Calculated properties

Zn<sub>2</sub>Ga<sub>3</sub>Al<sub>6</sub> in R-3m, no. 166
functional: r2SCAN+SOC
N(E) within ~0.4 eV of E<sub>F</sub>: 0.338 states/eV per atom